Within derived from the study of a defect (r²SCAN, against HSE06's band edges), and from the study of self-trapping (r²SCAN, with the carrier's self-interaction removed), interstitial H in Ga2SnO4 (space group Ama2) is found to have a ΔE for replacing h⁺ with H⁺ of -0.07 eV.

Within derived from the study of a defect (r²SCAN, against HSE06's band edges), and from the study of self-trapping (r²SCAN, with the carrier's self-interaction removed), Ba2Si3O8 (dibarium trisilicate) (space group P21) is found to have a ΔE for replacing h⁺ with H⁺ of -1.02 eV.

Interstitial H in TbCuW2O8 (space group P-1) was studied in derived from the study of a defect (r²SCAN, against HSE06's band edges), and from the study of self-trapping (r²SCAN, with the carrier's self-interaction removed), where its ΔE for replacing h⁺ with H⁺ equals -0.07 eV.

Within derived from the study of a defect (r²SCAN, against HSE06's band edges), and from the study of self-trapping (r²SCAN, with the carrier's self-interaction removed), hydrogen in an interstitial position in Rb2LiAsO4 (space group Cmc21) is found to have a ΔE for replacing h⁺ with H⁺ of -0.90 eV.